Simulation summary

Crystal, Symmetry, Case, Theory, Remark, Result
Ta2TiVC4, No. 10, -, LDA (VWN), -, mean density of states in a window of roughly ±0.2 eV centred on E_F 0.398 states/eV per atom
Hf3CrN4, No. 12, on the lattice of Ti3CrN4, r2SCAN meta-GGA, -, mean density of states in a window of roughly ±0.2 eV centred on E_F 0.281 states/eV per atom; DOS spin polarization near E_F -23.94 %; highest spin moment of any atom 1.303 Bohr magnetons
antifluorite Mg2Ge, -, -, r2SCAN meta-GGA, -, atomic volume 22 Å³ per atom
PtCu5, No. 65, -1% uniaxial strain along [001], PET-OMAD-S (machine-learned potential), -, atomic volume 12 Å³ per atom
RbLaS2, No. 166, "+1.6% uniaxial strain along [0001], other dimensions held", GGA-PBE, -, direction-averaged hole mass m_h (harmonic mean) 0.792 mₑ
Mn6AuGaC2, No. 123, +1% biaxial strain in the (100) plane, SevenNet-l3i5 (machine-learned potential), -, atomic volume 12 Å³ per atom
Nb5Ti3N8, No. 10, -, GGA-PBEsol, -, atomic volume 10 Å³ per atom
Ge2Si3C3Sn2, No. 160, "+2% biaxial strain in the (0001) plane, other dimensions held", GGA-PBEsol, "doubtful: the k-mesh, or the interpolation on it, may be too coarse", mean density of states in a window of roughly ±0.2 eV centred on E_F 0.083 states/eV per atom